Simulation summary

Boltzmann equation in PET-MAD, on a structure that the potential relaxed and DFT didn't predicts that Cu3WO6 (Ia-3) (temperature: 300) has a proportion of lattice thermal conductivity due to interband phonon tunnelling at 300 K (Boltzmann transport, machine-learned interatomic potential) of 21.00 %, a τ_4ph⁻¹/τ_tot⁻¹ for heat-carrying phonons at T = 300 K (machine-learned potential, Boltzmann equation) of 7.0 %, a MLIP-BTE mean free path Λ50 at 50% thermal conductivity accumulation at 300 K of 47.2 nm, an a-axis lattice thermal conductivity at 300 K (BTE, machine-learned potential) of 3.44 W/m·K, a phononic thermal conductivity κph parallel to the crystallographic b axis at 300 K from the BTE with a machine learning potential (MLP) of 3.44 W/m·K and a c-axis phonon thermal conductivity κph at T = 300 K (Boltzmann transport equation, MLFF) of 3.44 W/m·K.
r2SCAN gives Co4Zn9 (I-43m, #217) a compression modulus of 117 GPa.
r2SCAN gives Co4Ge3Sb6Se3 (R-3, #148) a calculated density of 7.09 g/cm3, an energy relative to competing phases of 41 meV/atom and a cohesive energy of 3.53 eV atom⁻¹.
r2SCAN+rVV10 predicts that full-Heusler Fe2TiSn has a net magnetic moment μ of 0.00 Bohr magnetons per atom.
r2SCAN predicts that NiZnGe (F-43m, #216) has a volume of 14.6 Å³/atom.
perturbation theory (r2SCAN) predicts that Cs2ZnO2 (Ibam, #72) (temperature: 900, bands: hse06, carriers: electrons, doping: 19) has an ε∞ (AMSET input) of 3.5.
r2SCAN+rVV10 gives HgGaSi5As3 (P1) a calculated minimum vertical gap between the valence and conduction bands of 1.45 eV.
r2SCAN, of the electrons alone, at long wavelengths gives pyrochlore AgSbO3 a double refraction of 0.000 and a refractive index (RI) of 2.064.
r2SCAN+rVV10 gives LiBiSnS4 (P4/nnc, #126) a calculated density of 4.56 g/cm3, an energy relative to competing phases of 113 meV/atom and a cohesive energy of 3.47 eV atom⁻¹.
HSE06 gives CsSrAsSe4 (P212121, #19) a calculated minimum vertical gap between the valence and conduction bands of 2.26 eV.
r2SCAN+U predicts that Pt2TiO6 (P321, #150) has a volume of 10.5 Å³/atom.
r2SCAN+rVV10 gives YIn11N12 (Cm, #8) a volume of 15.7 Å³/atom.
r2SCAN+rVV10 predicts that HfTeS (P2/m, #10) has a volume of 26.9 Å³/atom.
r2SCAN+rVV10 predicts that K3LiCuSiAs3 (P-6, #174) has a calculated density of 3.22 g/cm3, an energy relative to competing phases of 35 meV/atom and a cohesive energy of 3.03 eV atom⁻¹.
r2SCAN+rVV10 gives La3SnO2 (I4/mmm, #139) an intermediate principal plasma energy normalized to the largest of 1, a planar-surface αs of 58 %, a daylight transmittance at a film thickness of 10 nm of 32 %, a −ε1/ε2 at 1064 nm of 0.00, a reflectance at 1064 nm of 33 % and a ΔR between polarizations at 1064 nm of 5 points.
Boltzmann equation in r2SCAN+U predicts that monoclinic WO2 has a coherence fraction κC/κL at 300 K (r2SCAN+U, BTE) of 1.43 % and a mean relative phonon linewidth at 300 K (BTE, r2SCAN+U) of 0.91 %.
r2SCAN gives CaBeGe (I41md) a Δω = ω(compressed) − ω0 of the highest Raman-active mode at 1% linear compression of 17.8 1/cm.
PBEsol predicts that Fe3AlTe2 (P63/mmc, #194) has a shear modulus of 27 GPa and a tensile modulus of 68 GPa.
r2SCAN gives Ca2OBr2 (P21/c, #14) a formation enthalpy of -2.65 eV atom⁻¹.
r2SCAN predicts that the (10-10) surface of Si5C6 (R-3c) has a WF of 5.03 eV.
r2SCAN, from the optical spectrum predicts that TaV5C4 (C2/m) has a Drude plasma energy ħω_p of 2.74 eV.
HSE06 predicts that LiLuMg18Se16S4 (P4/mmm, #123) has a calculated band gap Eg of 2.79 eV.
a learned potential, on a structure that the potential relaxed and DFT didn't predicts that FeBe3AlB (R3m, #160) has a MLIP-relaxed volume (no DFT relaxation) of 8.21 Å³/atom, an E_f (MLIP energy and geometry, not DFT-relaxed) of -0.230 eV atom⁻¹ and an energy relative to competing phases from a machine-learning potential, on a geometry optimized with the potential but not with DFT of -26 meV/atom.
r2SCAN gives CrNi (P4/mmm) a compression modulus of 159 GPa.
derived from Eliashberg theory (on r2SCAN's linear response, with PBEsol's spin-orbit correction) predicts that Nb12Sn3Bi (Fm-3, #202) (spin-orbit: if heavy) has a thermodynamic critical field Hc at 0 K of 603 mT.
r2SCAN+rVV10 gives CsPrMgS3 (Cmcm, #63) a shear modulus of 16 GPa and a tensile modulus of 41 GPa.
r2SCAN+rVV10 predicts that Sc3P2Te (P-3m1, #164) has a formation enthalpy of -1.65 eV atom⁻¹.
r2SCAN+U, with HSE06's ε∞ predicts that Cr2Ti3GeO11 (P-1, #2) has a highest Γ-point phonon frequency including LO–TO splitting of 869 1/cm and a birefringence in the static limit of 1.90.
r2SCAN+rVV10 gives MgNb2O4 (P-3m1, #164) a calculated density of 5.97 g/cm3 and a cohesive energy of 6.39 eV atom⁻¹.
r2SCAN gives FeRu5B12 (Pmm2, #25) a maximum local magnetic moment of 1.24 μB, a volume magnetization μ0M of 0.00 T, an abs((N_↑ − N_↓)/(N_↑ + N_↓)) at EF of 0.00 % and a magnetic energy difference ΔE = E_other − EFM (lowest-energy other order) of -17 meV per magnetic atom.
r2SCAN+U gives K4Cu6O5 (P-62c, #190) a calculated density of 4.02 g/cm3 and an energy relative to competing phases of 15 meV/atom.
r2SCAN, for the best-conducting or the mean polarisation predicts that Sc2C3 (I-43d) (remark: above a zero of ε1 at 1.22 eV that is too damped to count) has a lowest plasmon excitation energy (polarization-averaged or polarized along the best-conducting direction) of 12.19 eV.